crystal	symmetry	case	theory	remark	result
WReO₆	#51	fixed WMoO₆ cell	r²SCAN	-	electronic DOS in a window of about ±0.4 eV centered on the Fermi energy 0.133 states/eV per atom
W₃O₈	#65	+1.5% (001) biaxial strain	rSCAN	doubtful	electronic DOS in a window of about ±0.4 eV centered on the Fermi energy 0.331 states/eV per atom
ordered Fe₃Sn₀.₅Si₁.₅Pb	#156	-	GGA-PBEsol	-	electronic DOS in a window of about ±0.4 eV centered on the Fermi energy 0.976 states/eV per atom; spin polarization near EF -53.73 %; largest local magnetic moment (spin contribution) 1.240 Bohr magnetons
Ti₃Nb₃Al₂C₄	#156	-	GGA-PBEsol	-	electronic DOS in a window of about ±0.4 eV centered on the Fermi energy 0.353 states/eV per atom
AlBN₂	#156	at p = 1.5 GPa	GGA-PBEsol	doubtful	electronic DOS in a window of about ±0.4 eV centered on the Fermi energy 0.248 states/eV per atom
NbW₃S₅Se₃	#6	-	GFN1-xTB (tight binding)	-	electronic DOS in a window of about ±0.4 eV centered on the Fermi energy 0.364 states/eV per atom
Ce₂SnS₅	#55	-	r²SCAN	doubtful	electronic DOS in a window of about ±0.4 eV centered on the Fermi energy 0.767 states/eV per atom; spin polarization near EF 82.40 %
Li₂Pd₂PtSN₈	#12	shear strain of +0.75% between the [010] and [001] directions	r²SCAN	-	electronic DOS in a window of about ±0.4 eV centered on the Fermi energy 0.545 states/eV per atom